First-principles data

With PBEsol, we obtain for CoPtNi6Si8 (Pm) a volume of 12.2 A^3/atom. Calculations on HfTi2N3 (C2/c) with PBEsol yield a minimum distance between any two atoms of 2.114 Å. With LDA, we obtain for substitutional Pb on the Ag site in Ag2ClBr (R-3m) (1 in 14) an energy of substitution of 0.07 eV. Calculations on a neutral Ge-site vacancy in Si4C3Ge (Amm2) (32-atom cell, from the pure elements) with LAK (remark: doubtful: it includes the strain energy of another functional's geometry) yield an E_form of -1.29 eV.